First-principles data

| compound | symmetry | method | result |
|---|---|---|---|
| rhombohedral NiSrGe2 | R-3m | DFT-r2SCAN | average Bader charge of Sr 1.33 e; average Bader charge of Ni -0.39 e; average Bader charge of Ge -0.47 e |
| CaYV2O6 | P21 | r2SCAN+U | average Bader charge of Ca 1.60 e; average Bader charge of Y 2.24 e; average Bader charge of V 2.07 e; average Bader charge of O -1.33 e |